First-principles data

DD-RSH-CAM gives Ga-site Cu (Cu_Ga) in luzonite-type Ga0.75Al0.25As (an ordered alloy) (remark: this method missed its lab check) a max. stable charge state q of 0.00 e and a lowest stable defect charge state of -2 e.
r2SCAN+rVV10 gives the etch step CHF3(g) → CHF2 (on 1 Al and 1 O) + F (on 1 Al) (CHF3 breaking its C-F bond) on clean (1-102) face of α-phase Al2O3 (1.22 nm² cell) a vacuum-referenced highest occupied eigenvalue of the slab prior to the step of -6.57 eV, an E_LUMO − E_vac of the slab before reaction of -1.81 eV and a μ⊥(TS) − μ⊥(initial surface) per cell, positive toward the vacuum of 0.17 e Å.
r2SCAN+rVV10//rev-vdW-DF2 gives the reaction Ni(dmap)2* → Ni(dmap)* + dmap* on Al/Ni-terminated NiAl(110) precovered with 1.8 CH3CH(CH2)CH3 per nm² (1.64 nm² cell, dmap: 1-dimethylamino-2-propoxide) (remark: the same calculation in rev-vdW-DF2 missed its lab check on clean surfaces' barriers; the path may rise further; only an estimate, as no saddle converged; DFT didn't follow the whole path) an ETS − EIS, with the adsorbed reactant as initial state of 0.22 eV.
PBEsol predicts that the band of the bend of OH bonded to Hf (mixed with the bend of OH bonded to Hf and Si; one mode per cell) at the reacting site after the step Hf-O-H* + SiCl4 → Hf-O-SiCl3* + HCl (earlier: HfCl4 binds at O-H and loses Cl as HCl, then H2O replaces the grafted group's Cl with OH, releasing HCl (three times)) on α-cristobalite SiO2(101) with 4.9 single silanols per nm² (1.6 nm² cell) (remark: not checked against measurements; another conformer than in r2SCAN+rVV10; a dipole slope is far from the other methods'; the product may have lower forms; less sure, as it couples to atoms that were held; rough, from few k-points) has an IR intensity per cell summed over both in-plane directions of 210 km/mol.
HSE06 on r2SCAN geometries predicts that an O atom (bonded to 3 In; 3.75 Å from the defect) at an O vacancy holding one H (charge +1; as H on metal; the missing O was bonded to 4 In; nearest metals In at 2.0 Å, In at 2.3 Å, In at 2.4 Å, In at 2.8 Å and In at 4.0 Å) in amorphous In2O3 (remark: such values missed their lab check; a learned potential made the glass) has a ¹⁷O quadrupolar coupling constant C_Q of 5.82 MHz.
r2SCAN predicts that an O atom (bonded to 1 In and 2 Ga; to 1 In, 2 Ga and 1 Zn without the defect; 2.62 Å from the defect) at an O vacancy with one H 6.0 Å away (charge -1; as H on metal; the missing O was bonded to 1 In and 2 Ga; the metals nearest to the vacant site are In at 2.0 Å, Zn at 2.3 Å, Ga at 2.5 Å, Ga at 3.0 Å and In at 3.1 Å) in amorphous phase of In-Ga-Zn-O with 2:3:1 cation stoichiometry (remark: not checked against measurements; a learned potential made the glass; it may ionize in a larger cell; metals trap two of the electrons, and in HSE06 such forms are almost never as stable as charge +1; without the cell's charged background, about 0.2 eV higher per unit of positive charge; with the core hole its sign may differ) has an initial-state O 1s binding energy relative to the average for oxygen in the defect-free film of 0.39 eV and an O 1s BE shift (initial state only, same atom, defective minus pristine) of -0.62 eV.
r2SCAN+rVV10 gives the reaction W-O + HF → W-F + H-O of one molecule with one W-O bond in amorphous WO3 (at one 1.94 Å bond picked as typical, with the attacked W bonded to 6 O, and the leaving O to 2 W at an angle of 121° to the bond) (remark: not checked against measurements; a learned potential made the glass; its cells are open ones, with large voids; the search is unsure in glasses with a metal) a ΔE(free molecule + empty glass → pre-reaction complex) of -0.35 eV.
RPBE//rev-vdW-DF2 gives the dissociation of adsorbed ScBr3 into adsorbed ScBr2 and Br on C2H5-precovered Al/Sc-terminated Al3Sc(111) (5.2 C2H5/nm²) (1.16 nm² cell) (remark: the layer rearranges into a higher form than its reference, and a lower one may exist; getting through the layer probably has a higher barrier; it binds differently on the clean surface) a change in transition-state energy from the clean surface, with both energies relative to the gas of 2.75 eV.